ωB97X-D3(BJ) gives an intermediate of the gas-phase ligand exchange MoH2Cp2 + AlCl3 → MoH2CpCl + AlCpCl2 (singlet, with both the old and the new bonds) a d(Mo–C) for the bond broken by the reaction of 2.24 Å, a Mo–C Mayer BO (bond cleaved in the reaction) of 2.60, a d(Al–Cl) for the bond broken by the reaction of 2.24 Å, an Al–Cl Mayer BO (bond cleaved in the reaction) of 0.67, a d(Mo–Cl) for the bond formed by the reaction of 2.56 Å and a Mayer bond index of the Mo-Cl bond that the reaction creates of 0.58.

ωB97X-D3(BJ) predicts that gaseous MoMeCl⁻ (sextet, anion of: chloro(methyl)molybdenum) has a d(Mo–C) of 2.248 Å, a d(Mo–Cl) of 2.491 Å and a bond angle ∠(C–Mo–Cl) of 180 deg.

PBE0-D3(BJ) predicts that gaseous [MoEt4]2 (remark: a ground state's spin is unsure) has a R(Mo-C), central atom-ligand of 2.097 Å, a central Mo atomic charge from intrinsic atomic orbitals of 1.09 e, a QTAIM atomic charge q(Mo) at the central atom of 1.54 e and a through-space distance between the two central atoms of 4.711 Å.

PBE0-D3(BJ) predicts that gaseous MoMeF5 has a R(Mo-C), central atom-ligand of 2.117 Å, a R(Mo-F), central atom-ligand of 1.836 Å, a central Mo atomic charge from intrinsic atomic orbitals of 2.18 e and a QTAIM atomic charge q(Mo) at the central atom of 2.94 e.

ωB97X-D3(BJ) predicts that gaseous Mo(CO)3 (name: tricarbonylmolybdenum) has a Mo(center)–C(ligand) distance of 1.908 Å and a C–Mo–C angle of 86 deg.

ωB97X-D3(BJ) gives the gas-phase reaction MoOF4 + Si(CH3)(OSiH3)3 → MoO(CH3)F3 + SiF(OSiH3)3 (second reactant: a molecular model of a methyl; surface modeled: a low-k organosilicate) a length of the new molybdenum–carbon bond in the first reaction product of 2.11 Å, a Mo-C Mayer BO (bond formed, product 1) of 1.09, a charge on Mo in the first product from Hirshfeld population analysis of 1.04 e, a length of the newly formed Si–F bond in the second product of 1.58 Å, a Mayer bond order (MBO) of the newly formed Si–F bond in the second product of 1.22 and a Hirshfeld charge q(Si) at the reaction site of product 2 of 0.63 e.

ωB97X-D3(BJ) gives the transition state of the gas-phase ligand exchange MoHCp(CO)3 + AlH3 → MoH2(CO)3 + AlH2Cp (singlet path, step 1 of 2) a d(Mo–C) for the bond broken by the reaction of 2.42 Å, a Mo–C Mayer BO (bond cleaved in the reaction) of 1.28, a d(Al–H) for the bond broken by the reaction of 1.61 Å, an Al–H Mayer BO (bond cleaved in the reaction) of 0.73, a d(Mo–H) for the bond formed by the reaction of 2.30 Å and a Mayer bond index of the Mo-H bond that the reaction creates of 0.20.

ωB97X-D3(BJ) gives the gas-phase protolysis MoH2Cp2 + CH3OH → MoH2(CH3O)Cp + CpH a r(Mo–C) of the reacting bond in the first reactant of 2.22 Å, a Mayer bond order of the reacting Mo-C bond in the first reactant of 2.41, a Hirshfeld charge of Mo in the first reactant of 0.35 e, a H–O interatomic distance for the bond undergoing reaction in the second reactant of 0.96 Å and a H–O Mayer bond order in the second reactant (reacting bond) of 0.98.